bond scission of adsorbed HCOOH that gives HCOO* and H* on ruthenium (10-15); harmonic transition-state theory on RPBE//rev-vdW-DF2; decadic logarithm of the forward rate coefficient in s⁻¹ at 200 °C 11.8; decadic logarithm of the forward rate coefficient in s⁻¹ at 300 °C 12.3; decadic logarithm of the forward rate coefficient in s⁻¹ at 400 °C 12.6; log10 k_b (s⁻¹ per site, unit coverages) at 300 °C -0.6; log10 of the reaction probability per gas-surface collision at 300 °C -0.7
elementary step Mo(CO)2(NO)* + * → Mo(CO)2* + NO* on Mo(111); harmonic transition-state theory on rev-vdW-DF2 (remark: this method missed its lab check on barriers); decadic logarithm of the forward rate coefficient in s⁻¹ at 200 °C 9.1; decadic logarithm of the forward rate coefficient in s⁻¹ at 300 °C 9.8; decadic logarithm of the forward rate coefficient in s⁻¹ at 400 °C 10.3; log10 k_b (s⁻¹ per site, unit coverages) at 300 °C 10.3